| crystal | symmetry | theory | DOS at the Fermi level [per eV per atom] |
|---|---|---|---|
| InAuTe | P3m1, #156 | r2SCAN+rVV10 | 0.36 |
| La2Ru2Cu | Immm | DFT (r2SCAN) | 0.55 |
| AgPd2Ca8 | Cm, #8 | DFT (r2SCAN) | 0.68 |
| BaZnGa | Cmce | DFT (r2SCAN) | 0.74 |
| Ga3Sn5 | P4/mmm | DFT (r2SCAN) | 0.52 |
| Ir2YB2 | Fddd, #70 | DFT (r2SCAN) | 0.42 |
| AlY2Ge3 | Pnma, #62 | DFT (r2SCAN) | 0.35 |
| Y2Cu4AgGa3 | P-4m2 | DFT (r2SCAN) | 0.55 |
| YMgBi2 | P4/nmm | r2SCAN+rVV10 | 0.27 |
| CuVZr | Amm2, #38 | DFT (r2SCAN) | 0.93 |
| SrAlGe | P-6m2 | DFT (r2SCAN) | 0.39 |
| ZrLa | Pbcm, #57 | DFT (r2SCAN) | 1.21 |